tetragonal In₃SbSe₂(211) surface in I4/mmm, #139
functional: r²SCAN+rVV10
specific surface energy: 0.5 J/m2

cubic Cs₂O₆PaU(210) surface in Fm3̄m, #225
functional: r2SCAN meta-GGA
specific surface energy: 0.9 J/m2

YScZr2N4 in P4/mmm, (001) surface
functional: r2SCAN meta-GGA
specific surface energy: 1.3 J/m2

hexagonal C₂CrTc₂(101̄1) surface in P6₃/mmc, #194, spin-restricted
functional: DFT (PBEsol)
specific surface energy: 3.5 J/m2

hexagonal COsRe₂(202̄3) surface in P6̄m2, #187
functional: r2SCAN meta-GGA
specific surface energy: 3.8 J/m2

monoclinic Dy2O3 in C2/m, (40-1) surface
functional: r2SCAN meta-GGA
specific surface energy: 1.2 J/m2

monoclinic silicon dioxide(010) surface in Cc, #9
functional: DFT (PBEsol)
specific surface energy: 1.2 J/m2
experiment: SiO2 (phase not stated): mean surface energy = 0.307 J/m² (silica)

rhombohedral AgSe(011̄5) surface in R3̄m, #166
functional: r2SCAN meta-GGA
specific surface energy: 0.1 J/m2

tetragonal Mn₄N₃(100) surface in I4/mmm, #139
functional: r2SCAN meta-GGA
specific surface energy: 0.8 J/m2

tetragonal Ru₃ScTi₂(101) surface in P4/mmm, #123
functional: r2SCAN meta-GGA
specific surface energy: 2.7 J/m2

tetragonal Cu₄Sn₂Sr(110) surface in I4/mcm, #140
functional: r2SCAN meta-GGA
specific surface energy: 0.9 J/m2

HfTiAl5Si in Pmm2, (112) surface
functional: r2SCAN meta-GGA
specific surface energy: 1.6 J/m2

rhombohedral Co₃Ga₅Pt(0001) surface in R3m, #160
functional: r2SCAN meta-GGA
specific surface energy: 1.3 J/m2

PaTa2B3O12 in Fddd, (111) surface
functional: r2SCAN meta-GGA
specific surface energy: 0.8 J/m2

triclinic As₅Cd₂GaSSi₂Zn(010) surface in P1, #1
functional: r2SCAN meta-GGA
specific surface energy: 0.6 J/m2

tetragonal Nb₂S(001) surface in P4/mmm, #123
functional: r²SCAN+rVV10
specific surface energy: 0.3 J/m2

triclinic NbRe₅Te₈(001) surface in P1, #1
functional: r²SCAN+rVV10
specific surface energy: 0.4 J/m2

Mo5IrB4 in P4/m, (111) surface
functional: r2SCAN meta-GGA
specific surface energy: 2.8 J/m2

Ti6O9(BO3)N in P-6, (11-20) surface
functional: r2SCAN meta-GGA
remark: may be polar
specific surface energy: 1.1 J/m2

orthorhombic ordered Sn₀.₂₅Ge₀.₂₅Si₀.₅(110) surface in Pna2₁, #33
functional: r2SCAN meta-GGA
specific surface energy: 1.1 J/m2

triclinic Al₁₆Li₈N₃₂Nb₅V₃(100) surface in P1, #1
functional: r2SCAN meta-GGA
remark: may be polar
specific surface energy: 1.9 J/m2

LuPt2Ga2 in P-3m1, (01-12) surface
functional: r2SCAN meta-GGA
specific surface energy: 1.2 J/m2

Ta2BeB2 in P4/mbm, (100) surface
functional: r2SCAN meta-GGA
specific surface energy: 2.7 J/m2

tetragonal Hf₃NdS₆(110) surface in I4₁/amd, #141
functional: r2SCAN meta-GGA
specific surface energy: 0.5 J/m2

orthorhombic Ge₃Li₂Sr₃(021) surface in Cmcm, #63
functional: r²SCAN+rVV10
remark: perhaps lowered by a distortion
specific surface energy: 0.8 J/m2

cubic B₆Mg₃Ni₂₀(110) surface in Fm3̄m, #225, spin-restricted
functional: DFT (PBEsol)
specific surface energy: 2.5 J/m2

KNa3InGa3BiSb15 in Pm, (001) surface
functional: r²SCAN+rVV10
specific surface energy: 0.5 J/m2

tetragonal ordered Sn₀.₂₅Ge₀.₅Si₀.₂₅(111) surface in I4̄2d, #122
functional: r2SCAN meta-GGA
remark: may be polar
specific surface energy: 1.1 J/m2

trigonal As₃Co₂LiTiW(011̄4) surface in P3m1, #156, spin-restricted
functional: r2SCAN meta-GGA
remark: may be polar
specific surface energy: 1.3 J/m2

CoNi2Si6 in P-3m1, (10-13) surface, no spin
functional: r2SCAN meta-GGA
specific surface energy: 1.6 J/m2

tetragonal GeO₈Ti₃(101) surface in P4̄m2, #115
functional: r²SCAN+rVV10
specific surface energy: 1.0 J/m2

orthorhombic ordered Ga₀.₂Al₀.₈Sb(010) surface in Imm2, #44
functional: r²SCAN+rVV10
specific surface energy: 0.7 J/m2